DFT results

When RbSrPSe2S2 (space group Pnma) is calculated with r²SCAN+rVV10, the crystal density is 3.65 g/cm^3 and the E_coh per atom is 3.84 eV/atom.